Calculated properties

| Compound | System | Functional | Remark | Result |
|---|---|---|---|---|
| amorphous In-Zn oxide (In:Zn = 1:5) | Zn atom (neighbours O at 1.93, 1.98, 2.02 and 2.40 Å; nearest metal Zn at 2.98 Å; 2.41 Å from the defect) at interstitial H (charge +1; as a hydroxyl; nearest metals Zn at 2.3 Å, Zn at 2.4 Å, Zn at 2.5 Å, Zn at 2.6 Å and Zn at 3.1 Å) | LAK ΔSCF on r2SCAN geometries | not checked against measurements; a learned potential made the glass; without the cell's charged background, about 0.2 eV higher per unit of positive charge | ΔEB(Zn 2p) with respect to the pristine-film Zn average 0.84 eV |
| 3C-SiC | Cu on the Si site, spin state with total moment 3 μB for defect charge 0 and 2 μB for defect charge -1 | DD-r2SCAN | the spin is unsure; the carrier changes its orbital on the way; such barriers missed their lab check, and real ones can be far lower | Marcus barrier height for electron trapping at the defect with charge 0 0.62 eV; Marcus activation energy for hole capture by the defect in charge state -1 1.46 eV |
| pristine (111) facet of Ni | ordered monolayer of the carboxylic acid C7H5F9O2 (R-COOH → RCOO* + ½ H2, R = 1H,1H,2H,2H-perfluorohexyl), grafting density 3.21 molecules/nm², 1 per simulation cell | optB88-vdW on rev-vdW-DF2 geometries | this kind of calculation missed its lab check; such changes were mostly too negative; noisy by about 0.05 eV | work function change upon coating 0.62 eV |
| diamond(100)-(2×1), with one H on each dimer atom | etch step (*C)2(*CH)CH + H2O(g) → (*C)(*CH)CH(OH) + *CH (H2O breaking the C-C back bond), 1.01 nm² surface cell | HSE06-D3(BJ)//r2SCAN+rVV10 with a ωB97M-V cluster correction | not checked against measurements | reactant adsorption energy (negative if bound) -0.10 eV; ΔE (separated reactants → product) 3.59 eV |